DFT results

With r2SCAN+rVV10, we obtain for a Sb dopant on a Cr site (next to 5 Cr and 7 Ga) in Ga$_4$Cr$_3$ [C2/m, monoclinic] (1 in 18) (remark: doubtful: the cells may be in different spin or electronic states, so their differences needn't come from the stated change) a density of states within about 0.4 eV of the Fermi energy of 0.527 states/eV per atom.
Calculations on an In dopant on a Sn site in CrZnSnSe$_4$ [Imma, orthorhombic] (1 in 4) with PBEsol yield a density of states within about 0.4 eV of the Fermi energy of 0.256 states/eV per atom, a spin polarization ratio near the Fermi energy of 13.58 %, a net spin magnetic moment per cell of 10.34 μ_B and a largest single-site spin moment (m$_{max}$) of 2.691 μ_B.
With r2SCAN, we obtain for ZrNbIr10 [C2/m] a density of states within about 0.4 eV of the Fermi energy of 0.718 states/eV per atom, a Voigt–Reuss–Hill shear modulus of 193.5 GPa, an aggregate Young's modulus Y (VRH) of 484.2 GPa, a ΔH$_{mix}$ relative to NbIr$_5$ (Cmmm) and ZrIr$_5$ (Cmmm) of 2.303 meV/atom, a Poisson's ratio (Voigt–Reuss–Hill average) of 0.252 and a polycrystalline longitudinal sound velocity of 5.455 km/s.
With HSE12, we obtain for a Br dopant on a Te site in VZr$_6$Te$_2$ [P$\bar{6}$2m, hexagonal] (25% Br) a density of states within about 0.4 eV of the Fermi energy of 0.554 states/eV per atom.
Calculations on Al$_8$HfSc$_3$ [R3m, rhombohedral] with WC yield a density of states within about 0.4 eV of the Fermi energy of 0.503 states/eV per atom.
With r2SCAN+SOC, we obtain for a neutral Ge vacancy (next to 1 Ge and 3 Sn) in SnGe [Cm, monoclinic] (36-atom cell) a density of states within about 0.4 eV of the Fermi energy of 0.211 states/eV per atom.
Calculations on Co$_2$IrMo [P4/mmm, tetragonal] with PBEsol yield a density of states within about 0.4 eV of the Fermi energy of 0.998 states/eV per atom, a spin polarization ratio near the Fermi energy of 2.97 % and a largest single-site spin moment (m$_{max}$) of 0.364 μ_B.
Calculations on a neutral Ca vacancy in InMgCa [Pnma, orthorhombic] (24-atom cell) with HSE06 yield a density of states within about 0.4 eV of the Fermi energy of 0.513 states/eV per atom.
Calculations on an In dopant on a Sn site (6-fold site) in Sn$_4$Rh$_6$La [P$\bar{6}$m2, hexagonal] (12.5% In) with HSE06 yield a density of states within about 0.4 eV of the Fermi energy of 0.340 states/eV per atom.
Calculations on an Al dopant on a Co site (site 3 of 4) in Cu$_3$Ni$_3$Co$_4$ [P3m1, trigonal] (25% Al) with r2SCAN yield a density of states within about 0.4 eV of the Fermi energy of 0.835 states/eV per atom, a spin polarization ratio near the Fermi energy of -53.42 %, a net spin magnetic moment per cell of 6.28 μ_B and a largest single-site spin moment (m$_{max}$) of 1.913 μ_B.
With r2SCAN, we obtain for GaNiV$_4$C$_2$ [P$\bar{6}$m2, hexagonal] a density of states within about 0.4 eV of the Fermi energy of 0.584 states/eV per atom.
With r2SCAN, we obtain for Al$_2$TaTi$_4$C$_3$ [R3m, rhombohedral] a density of states within about 0.4 eV of the Fermi energy of 0.326 states/eV per atom.
Calculations on Al$_7$Ag$_5$ [Pm, monoclinic] with r2SCAN yield a density of states within about 0.4 eV of the Fermi energy of 0.302 states/eV per atom.
With LDA, we obtain for a Cl dopant on a Te site (3-fold site) in Rh$_5$Te$_8$ [P$\bar{3}$m1, trigonal] (1 in 16) a density of states within about 0.4 eV of the Fermi energy of 0.553 states/eV per atom.
Calculations on lead dioxide [Pnma, orthorhombic] with BEEF-vdW yield a density of states within about 0.4 eV of the Fermi energy of 0.586 states/eV per atom.
Calculations on a neutral Sc-on-Sn antisite defect in Sn$_2$Sc$_6$O [P$\bar{3}$m1, trigonal] (27-atom cell) with r2SCAN-L yield a density of states within about 0.4 eV of the Fermi energy of 1.064 states/eV per atom.
Calculations on In$_2$Pt$_3$Sb [Cmcm, orthorhombic] with PBEsol yield a density of states within about 0.4 eV of the Fermi energy of 0.367 states/eV per atom, a Voigt–Reuss–Hill shear modulus of 38.78 GPa, an aggregate Young's modulus Y (VRH) of 106.5 GPa, a Poisson's ratio (Voigt–Reuss–Hill average) of 0.374, a polycrystalline longitudinal sound velocity of 3.854 km/s and a polycrystalline transverse sound velocity of 1.732 km/s.
Calculations on EuGe2-type barium disilicide with r2SCAN+SOC yield a density of states within about 0.4 eV of the Fermi energy of 0.284 states/eV per atom.
With PBEsol, we obtain for Ga$_2$PtZr$_2$ [P4/mbm, tetragonal] a density of states within about 0.4 eV of the Fermi energy of 0.440 states/eV per atom.
Calculations on an Ag dopant on a Cu site (site 1 of 2) in Cu$_3$AsS$_3$Se [Cm, monoclinic] (1 in 12) with LDA yield a density of states within about 0.4 eV of the Fermi energy of 0.300 states/eV per atom.
Calculations on a Nb dopant on a Ta site in VTaN [P3m1, trigonal] (1 in 9) with r2SCAN yield a density of states within about 0.4 eV of the Fermi energy of 0.524 states/eV per atom.
With r2SCAN, we obtain for a neutral Al-on-Ni antisite (site 2 of 3) in CoPtNi3Al3 [Pm] (24-atom cell) a density of states within about 0.4 eV of the Fermi energy of 0.499 states/eV per atom.
Calculations on a Re dopant on a Mo site in molybdenum phosphide [P3m1, trigonal] (1 in 18) with HISS yield a density of states within about 0.4 eV of the Fermi energy of 0.280 states/eV per atom.
With optB86b-vdW, we obtain for Y5NiPb3 [P63/mcm] a density of states within about 0.4 eV of the Fermi energy of 0.762 states/eV per atom.